DFT results

Crystal & Symmetry & Functional & Result \\
\hline
YbPd2As2 & I4/mmm & r2SCAN & plasma frequency 4.38 eV; rms Fermi velocity 5.41 ×10⁵ m/s; resistivity times mean free path 14.1 ×10⁻¹⁶ Ω m²; lowest plasma frequency 3.95 eV; highest plasma frequency 5.13 eV; resistivity times mean free path along best axis 10.5 ×10⁻¹⁶ Ω m² \\
CsYbCl3 & Pm-3m & r²SCAN+rVV10 & bulk over shear modulus 1.72; longitudinal sound speed 3.51 km/s; transverse sound speed 2.01 km/s; mean sound speed 2.23 km/s; Debye temperature 212 K; minimum lattice thermal conductivity 0.43 W/(m K) \\